{"compound": "Ni5Cu", "space_group": "P-6m2, #187", "method": "HSE06 hybrid DFT", "remark": "doubtful: it includes the strain energy of another functional's geometry", "formation energy per atom [eV/atom]": -0.02}
{"compound": "PdFe5B2", "space_group": "Immm, #71", "method": "DFT (PBEsol)", "formation energy per atom [eV/atom]": -0.11}
{"compound": "ThSnSe3", "space_group": "P21/m", "method": "SCAN", "formation energy per atom [eV/atom]": -1.30}
{"compound": "Co2Pt2NiAl5", "space_group": "Amm2, #38", "system": "uniaxial [010] strain of +2.4%", "method": "PBEsol+DMFT", "maximum long-time d-shell magnetic moment in the paramagnetic phase [μ_B]": 0.284, "largest instantaneous d-shell magnetic moment [μ_B]": 1.358, "quasiparticle mass enhancement": 1.355}
{"compound": "Zr2BAs", "space_group": "Cmcm, #63", "method": "r2SCAN meta-GGA", "atomic volume [Å^3/atom]": 16.9}
{"compound": "Lu2NiIrAl4", "space_group": "Amm2", "system": "+1.5% biaxial strain in the (010) plane", "method": "MACE-MPA-0 (machine-learned potential)", "strain energy per atom [meV per atom]": 3.143, "average of the two in-plane principal stresses (tension taken as positive) [GPa]": 1.848}
{"compound": "Ni4AgSn2Sb", "space_group": "I4/mmm, #139", "method": "DFT (PBEsol)", "softest optical mode frequency at q = 0 (negative if unstable) [cm-1]": -101.7}
{"compound": "KOsF6", "space_group": "R-3, #148", "method": "vdW-DF-cx", "remark": "doubtful", "electron effective mass m* [m0]": 5.86}
{"compound": "C4H9PO4Se", "space_group": "Pc, #7", "system": "under an applied pressure of 4 GPa", "method": "HSE06+D3", "calculated energy gap [eV]": 5.11}
{"compound": "CaLaLiIn", "space_group": "P42/mmc", "method": "PET-MAD-S 1.6 (machine-learned potential)", "ΔE relative to the F-43m configuration [meV per atom]": 14.93}
{"compound": "Pb2AlNbO6", "space_group": "Fm-3m", "system": "+2.4% uniaxial strain along [110], other dimensions held", "method": "HSE06+BSE", "BSE refractive index at 589 nm": 2.634}
{"compound": "In3GaSe3S", "space_group": "R3m, #160", "method": "rev-vdW-DF2", "formation energy per atom [eV/atom]": -0.52}
{"compound": "BiSnPS6", "space_group": "R3", "method": "r2SCAN+D3(BJ)", "atomic volume [Å^3/atom]": 21.8}
{"compound": "Zr3TiV2Ge4", "space_group": "Amm2, #38", "method": "HISS+SOC", "electronic density of states near the Fermi level (within about 0.2 eV) [states/eV per atom]": 0.396}
{"compound": "MgGa2GeN4", "space_group": "I-42m, #121", "method": "HSE06 hybrid DFT", "calculated energy gap [eV]": 3.50}
{"compound": "TiFe2In", "space_group": "P4/mmm", "system": "spins up-down-up-down", "method": "HSE06 hybrid DFT", "remark": "doubtful: it includes the strain energy of another functional's geometry", "energy difference E − E(ferromagnetic start) [meV per Fe atom]": 261.9}